Calculations on a Bi-on-Ge substitution (BiGe) in GeSi5 [P-3m1, #164] (1 out of 6) with GGA-PBEsol (remark: doubtful: it includes the strain energy of another functional's geometry) yield a substitution energy of 1.66 eV.
With GGA-PBE, we obtain for Hf substituting for Zr in ZrSiC2 [R3m] (1 in 7) (remark: doubtful: it includes the strain energy of another functional's geometry) a substitution energy of -0.19 eV.